## Sn4Ge7Si (space group P3m1)
GFN1-xTB (tight binding) results
bulk modulus: 65 GPa

## ScGaAl$_{2}$N$_{4}$ (space group P3m1, No. 156)
PW91 results
hole mass (harmonic mean over directions): 0.659 m_e

## Ta$_{2}$NbRu$_{3}$ (space group P4/mmm, No. 123), -3% biaxial strain in the (001) plane
PET-OMAD-S (machine-learned potential) results
volume: 15.2 Å³ per atom

## Ag$_{2}$CoAl (space group P3m1, No. 156), at 2.5 GPa
BLYP results
net magnetic moment: 0.27 μB per atom